| compound | symmetry | system | theory | remark | result |
|---|---|---|---|---|---|
| TiVO4 | Cmmm | +1.2% biaxial strain in the (100) plane | PET-OMat-S (machine-learned potential) | - | energy relative to the unstrained cell 5.050 meV/atom; mean in-plane stress, positive in tension 6.250 GPa |
| FeSeS | No. 31 | +2.4% biaxial strain in the (100) plane, other dimensions held | DFT (PBEsol) | without LO-TO splitting | highest zone-center phonon frequency 375 cm-1 |
| IrCo₃Si₄ | No. 146 | - | GFN1-xTB (tight binding) | - | elastic constant C44 66.05 GPa; Poisson's ratio (Hill average) 0.339; longitudinal speed of sound in a polycrystal 5.594 km/s; transverse speed of sound in a polycrystal 2.763 km/s; elastic Debye temperature 399.4 K |
| LiNO₂ | No. 44 | - | DFT (PBEsol) | - | lowest optical phonon at the zone centre (negative if imaginary) 130.6 cm⁻¹; mean electronic relative permittivity 2.819; long-wavelength refractive index (mean over directions) 1.679 |